DFT results

- KSc<sub>4</sub>B<sub>4</sub>O<sub>2</sub>N [P-3m1, No. 164]: r²SCAN shear modulus 122 GPa, E 292 GPa